| Crystal | System | Functional | Remark | Nuclear quadrupole coupling constant C_Q of ⁶⁷Zn [MHz] |
|---|---|---|---|---|
| a-InGaZnO4 obtained at a quenching rate of 270 K ps⁻¹ | Zn atom (bonded to 4 O; 3.00 Å from the defect) at an O vacancy holding two H (charge 0; as two H on metals; the missing O was bonded to 2 In and 1 Ga; nearest metals Ga at 1.8 Å, In at 2.3 Å, Zn at 2.8 Å, In at 2.9 Å and Zn at 3.5 Å) | LAK on r2SCAN geometries | such values missed their lab check; a learned potential made the glass; includes a lasting rearrangement of the glass | -19.6 |